compound & symmetry & system & functional & result & experiment \\
\hline
B1 PbS & - & (001) surface, 11.8 Å slab & DFT-PBEsol & calculated min. direct gap 1.129 eV & bulk PbS (rocksalt, Fm-3m): smallest direct gap 0.41 eV (300 K) \\
zinc-blende AlP & F-43m & - & DFT (LDA) & VRH Poisson's ratio 0.265; polycrystalline longitudinal sound velocity 8.015 km s⁻¹; transverse acoustic velocity vT in polycrystalline form 4.530 km s⁻¹; elastic Debye temperature θD 552.6 K & Debye temperature 687 K (300 K) \\
ordered Ge₀.₅Si₀.₅P & Cm & (010) surface, 6.9 Å slab & PET-MAD-S 1.6 (machine-learned potential) & surface energy 0.45 J m⁻² & - \\
CoNiAlIn & I4/mmm & - & DFT-PBEsol & mass density 8.128 g/cm3; average nearest-neighbour interatomic distance 2.574 Å; lattice parameter along the a axis 4.239 Å; c-axis length 11.80 Å; mean interatomic distance between indium and its 8 nearest neighbouring atoms 2.582 Å; mean interatomic distance between aluminum and its 8 nearest neighbouring atoms 2.582 Å & - \\